Q: What does PBE give for LiNbO3 [C2/m] (-1% biaxial strain in the (001) plane)?
A: The longest distance from O to its first shell of neighbours is 2.073 Å and the strain normal to the (001) plane is -0.613 %.

Q: What does PBE give for HfWO5 [Pm, monoclinic] (-0.75% biaxial strain in the (100) plane)?
A: The longest distance from O to its first shell of neighbours is 2.184 Å and the strain normal to the (100) plane is 0.453 %.

Q: What does PBEsol give for Sr2HfSnO6 [C2/m, monoclinic] (at 8 GPa)?
A: The longest distance from O to its first shell of neighbours is 2.035 Å and the change in volume is -4.364 %.

Task: estimate the PBEsol result for Pb2SbVO6 [Pmm2].
Answer: longest distance from O to its first shell of neighbours 2.110 Å

Q: What does PBEsol give for alpha-TeO2 [P4_12_12, tetragonal] (-3.6% uniaxial strain along [110], other dimensions held)?
A: The longest distance from O to its first shell of neighbours is 2.135 Å.

Task: estimate the PBEsol result for GeSiN2O [Cc, monoclinic] (+1.5% biaxial strain in the (001) plane).
Answer: longest distance from O to its first shell of neighbours 1.776 Å and strain normal to the (001) plane -0.365 %

Q: What does PBEsol give for Mg2Zn5O7 [Cm] (+2.4% biaxial strain in the (001) plane)?
A: The longest distance from O to its first shell of neighbours is 2.002 Å and the strain normal to the (001) plane is -2.063 %.

Task: estimate the PBEsol result for β-Li2BeSiO4 (+0.75% uniaxial strain along [010]).
Answer: longest distance from O to its first shell of neighbours 1.662 Å and mean transverse strain -0.190 %

Q: What does r2SCAN give for SiO2 [C2221] (-1% biaxial strain in the (001) plane)?
A: The longest distance from O to its first shell of neighbours is 1.615 Å and the strain normal to the (001) plane is 0.021 %.

Task: estimate the PBE+D3(BJ) result for CrO3 [Ama2, orthorhombic] (-3.6% biaxial strain in the (001) plane).
Answer: longest distance from O to its first shell of neighbours 1.746 Å and strain normal to the (001) plane 2.819 %

Q: What does PBE give for WTiO4 [Cmmm, orthorhombic] (-4.5% biaxial strain in the (100) plane)?
A: The longest distance from O to its first shell of neighbours is 1.987 Å and the strain normal to the (100) plane is 1.805 %.

Task: estimate the PBEsol result for BaLa2ZrO6 [P2_1/c, monoclinic] (-3% uniaxial strain along [010]).
Answer: longest distance from O to its first shell of neighbours 2.551 Å and mean transverse strain 1.489 %

Q: What does PBEsol give for Ba2NbSnO6 [P4/mmm, tetragonal] (remark: doubtful)?
A: The longest distance from O to its first shell of neighbours is 2.200 Å.

Q: What does PBEsol give for Sb3InO4Se2 [Amm2] (at 4 GPa)?
A: The longest distance from O to its first shell of neighbours is 2.610 Å and the change in volume is -4.751 %.

Task: estimate the PBEsol result for Nb2O5 [Cmmm, orthorhombic] (-0.8% uniaxial strain along [100]).
Answer: longest distance from O to its first shell of neighbours 2.221 Å and mean transverse strain 0.266 %

Task: estimate the PBEsol result for Sn2PO4Cl [Ama2, orthorhombic] (+1.6% biaxial strain in the (001) plane).
Answer: longest distance from O to its first shell of neighbours 1.570 Å and strain normal to the (001) plane -0.910 %

Task: estimate the PBE result for AlTaO4 [Cmc2_1, orthorhombic].
Answer: longest distance from O to its first shell of neighbours 2.011 Å

Task: estimate the PBEsol result for Ba2LaCu3O7 [Pmmm, orthorhombic] (+1.6% biaxial strain in the (001) plane).
Answer: longest distance from O to its first shell of neighbours 2.003 Å and strain normal to the (001) plane -1.230 %

Task: estimate the PBEsol result for GaAl3O6 [Cm, monoclinic] (+0.75% biaxial strain in the (001) plane).
Answer: longest distance from O to its first shell of neighbours 2.071 Å and strain normal to the (001) plane -0.406 %

Task: estimate the r2SCAN result for Hf2N2O [C2/c, monoclinic] (-3% biaxial strain in the (001) plane).
Answer: longest distance from O to its first shell of neighbours 2.291 Å and strain normal to the (001) plane 2.795 %

Task: estimate the PBEsol result for SrCaRu2O6 [Amm2, orthorhombic] (-0.8% uniaxial strain along [001]).
Answer: longest distance from O to its first shell of neighbours 2.026 Å and mean transverse strain 0.213 %

Task: estimate the PBE result for NbMoO5 [Amm2] (at 8 GPa).
Answer: longest distance from O to its first shell of neighbours 2.072 Å and change in volume -4.021 %

Q: What does PBEsol give for Cu2InAlO4 [C2/m, monoclinic] (-0.5% biaxial strain in the (010) plane)?
A: The longest distance from O to its first shell of neighbours is 2.174 Å and the strain normal to the (010) plane is 0.445 %.

Task: estimate the PBE+D3(BJ) result for LiO8 [C2/m, monoclinic] (-1% biaxial strain in the (001) plane).
Answer: longest distance from O to its first shell of neighbours 1.257 Å and strain normal to the (001) plane 0.428 %

Task: estimate the PBEsol result for AlTaN2O [C2/m, monoclinic] (+2.4% biaxial strain in the (001) plane).
Answer: longest distance from O to its first shell of neighbours 1.997 Å and strain normal to the (001) plane -1.062 %

Task: estimate the PBEsol result for theta-Al2O3 (-1% uniaxial strain along [001]).
Answer: longest distance from O to its first shell of neighbours 1.997 Å and mean transverse strain 0.316 %

Task: estimate the r2SCAN result for SnGe2SiO8 [C2/m, monoclinic] (+1% biaxial strain in the (001) plane).
Answer: longest distance from O to its first shell of neighbours 2.042 Å and strain normal to the (001) plane -1.009 %

Q: What does PBEsol give for BaSrZr2O6 [Pmm2, orthorhombic] (-1.5% uniaxial strain along [001]) (remark: doubtful)?
A: The longest distance from O to its first shell of neighbours is 2.105 Å.

Q: What does rVV10 give for SnO [Pmn2_1, orthorhombic]?
A: The longest distance from O to its first shell of neighbours is 2.189 Å.

Q: What does LDA give for CrPdOSe [Pm, monoclinic] (-1.5% uniaxial strain along [100])?
A: The longest distance from O to its first shell of neighbours is 2.033 Å and the mean transverse strain is 0.326 %.

Q: What does PBEsol give for SnGeSi2O8 [Cmmm, orthorhombic]?
A: The longest distance from O to its first shell of neighbours is 2.209 Å.

Task: estimate the PBEsol result for Mn3OF5 [P-1, triclinic] (+4.5% biaxial strain in the (001) plane) (remark: not the ground state).
Answer: longest distance from O to its first shell of neighbours 1.976 Å and strain normal to the (001) plane -3.878 %